Computed values

Formula; Space group; Functional; Remark; Net moment [μB/atom]; observed
PrTiO3; Pnma; PBE; 4f moments left out; 0.00; PrTiO3 (phase not stated): saturation moment per atom = 0.1 μB (4.2 K, net moment of non-collinear magnetic structure, magnetization)